Crystal; Space group; Case; Method; Result
Ir3Hf2Sc2; R-3m; Ag dopant on an Ir site (11-fold site), 1 in 21; TM; density of states within about 0.4 eV of the Fermi level 0.405 states/eV per atom
NaBaBO3; C2/m; neutral Na vacancy (site 2 of 2), 48-atom cell, from the pure elements; r²SCAN; formation energy 4.17 eV
CuSr2Ge2O7; P-421m; (100)-oriented surface, 4.1 Å film; PBEsol; electron affinity 4.14 eV
Pd4Pt3Hf; Immm; (010)-oriented surface, 8.0 Å film; HSE06; density of states within about 0.2 eV of the Fermi level 0.514 states/eV per atom